1. a-Al2O3 slab with 7.2 surface OH per nm², methylsilane adsorbed, slab cell with a surface area of 1.11 nm²: transition-state theory on HSE06-D3(BJ)//r2SCAN+rVV10 (remark: not checked against measurements; includes a surface proton's move; one patch of a glass that a learned potential made; the slab has a lower form) Arrhenius Ea for molecular desorption at 250 °C 0.51 eV, common logarithm of k_des in s⁻¹ for the molecularly adsorbed species leaving intact at 150 °C 9.6, common logarithm of k_des in s⁻¹ for the molecularly adsorbed species leaving intact at 250 °C 10.8, common logarithm of k_des in s⁻¹ for the molecularly adsorbed species leaving intact at 350 °C 11.5, common logarithm of k_des in s⁻¹ for the molecularly adsorbed species leaving intact at 450 °C 12.1
2. bare (110) face of tungsten, Si2Cl6 adsorbed on a full inhibitor layer of (dimethylamino)trimethylsilane (bound by SiMe3(NMe2) → SiC5H14N* + ½ H2; 2.0 per nm²), less one molecule per cell,, slab cell with a surface area of 1.48 nm²: transition-state theory on r2SCAN+rVV10 (remark: not checked against measurements; with estimated vibrations) Arrhenius Ea for molecular desorption at 400 °C 0.76 eV, log10 of the pre-exponential factor for molecular desorption in s⁻¹ at 400 °C 16.9, common logarithm of k_des in s⁻¹ for the molecularly adsorbed species leaving intact at 250 °C 9.5, common logarithm of k_des in s⁻¹ for the molecularly adsorbed species leaving intact at 400 °C 11.2, common logarithm of k_des in s⁻¹ for the molecularly adsorbed species leaving intact at 550 °C 12.2
3. bare Co(0001), bis(cyclopentadienyl)cobalt adsorbed on a full inhibitor layer of bis(dimethylamino)dimethylsilane (bound by SiMe2(NMe2)2 → SiC6H17N2* + ½ H2; 0.7 per nm²), 1.47 nm² cell: transition-state theory on rev-vdW-DF2//r2SCAN+rVV10 (remark: not checked against measurements; with estimated vibrations) Arrhenius Ea for molecular desorption at 250 °C 0.93 eV, common logarithm of k_des in s⁻¹ for the molecularly adsorbed species leaving intact at 150 °C 5.4, common logarithm of k_des in s⁻¹ for the molecularly adsorbed species leaving intact at 250 °C 7.5, common logarithm of k_des in s⁻¹ for the molecularly adsorbed species leaving intact at 350 °C 8.9
4. a-SiO2 slab with 4.1 surface OH per nm², tricarbonyl(trimethylenemethane)ruthenium adsorbed on a full inhibitor layer of 1,3-dimethylimidazol-2-ylidene (bound by IMe + H* → C5H9N2*; 0.7 per nm²), slab cell with a surface area of 1.45 nm²: transition-state theory on rev-vdW-DF2//r2SCAN+rVV10 (remark: not checked against measurements; one patch of a glass that a learned potential made; the slab has a lower form; with estimated vibrations) Arrhenius Ea for molecular desorption at 250 °C 0.52 eV, common logarithm of k_des in s⁻¹ for the molecularly adsorbed species leaving intact at 150 °C 11.3, common logarithm of k_des in s⁻¹ for the molecularly adsorbed species leaving intact at 250 °C 12.5
5. bare Mo(110), Mo(CO)6 adsorbed on a full inhibitor layer of hexafluoroacetylacetone (enol) (bound by Hhfac → C5HO2F6* + ½ H2; 2.6 per nm²), less one molecule per cell,, 1.54 nm² cell: transition-state theory on rev-vdW-DF2//r2SCAN+rVV10 (remark: not checked against measurements; with estimated vibrations) Arrhenius Ea for molecular desorption at 250 °C 0.78 eV, common logarithm of k_des in s⁻¹ for the molecularly adsorbed species leaving intact at 150 °C 9.7, common logarithm of k_des in s⁻¹ for the molecularly adsorbed species leaving intact at 250 °C 11.6, common logarithm of k_des in s⁻¹ for the molecularly adsorbed species leaving intact at 350 °C 12.8
6. amorphous Si3N4 with 4.3 NH2 and 4.3 NH per 100 Å² of surface, dicarbonyl(methylcyclopentadienyl)(nitrosyl)molybdenum adsorbed, slab cell with a surface area of 1.16 nm²: transition-state theory on r2SCAN+rVV10 (remark: not checked against measurements; one patch of a glass that a learned potential made; the slab has a lower form) Arrhenius Ea for molecular desorption at 250 °C 0.76 eV, log10 of the pre-exponential factor for molecular desorption in s⁻¹ at 250 °C 18.1, common logarithm of k_des in s⁻¹ for the molecularly adsorbed species leaving intact at 150 °C 9.0, common logarithm of k_des in s⁻¹ for the molecularly adsorbed species leaving intact at 250 °C 10.7, common logarithm of k_des in s⁻¹ for the molecularly adsorbed species leaving intact at 350 °C 11.9, common logarithm of k_des in s⁻¹ for the molecularly adsorbed species leaving intact at 450 °C 12.7
7. bare Ru(0001), bis(acetylacetonato)dicarbonylruthenium adsorbed on a full inhibitor layer of aniline (bound by aniline → C6H6N* + ½ H2; 1.9 per nm²), 1.57 nm² cell: transition-state theory on r2SCAN+rVV10 (remark: not checked against measurements; with estimated vibrations) Arrhenius Ea for molecular desorption at 250 °C 2.73 eV, log10 of the pre-exponential factor for molecular desorption in s⁻¹ at 250 °C 20.4, common logarithm of k_des in s⁻¹ for the molecularly adsorbed species leaving intact at 150 °C -12.2, common logarithm of k_des in s⁻¹ for the molecularly adsorbed species leaving intact at 250 °C -5.9, common logarithm of k_des in s⁻¹ for the molecularly adsorbed species leaving intact at 350 °C -1.7
8. a-HfO2 slab with 6.7 surface OH per nm², (cyclopentadienyl)tris(dimethylamido)hafnium adsorbed on a full inhibitor layer of 3-hexyne (bound by hexyne + H* → C6H11*; 2.5 per nm²), less one molecule per cell,, slab cell with a surface area of 1.19 nm²: transition-state theory on ωB97M-V//r2SCAN+rVV10 (remark: not checked against measurements; one patch of a glass that a learned potential made; with estimated vibrations) Arrhenius Ea for molecular desorption at 250 °C 1.12 eV, common logarithm of k_des in s⁻¹ for the molecularly adsorbed species leaving intact at 150 °C 5.8, common logarithm of k_des in s⁻¹ for the molecularly adsorbed species leaving intact at 250 °C 8.3, common logarithm of k_des in s⁻¹ for the molecularly adsorbed species leaving intact at 350 °C 10.1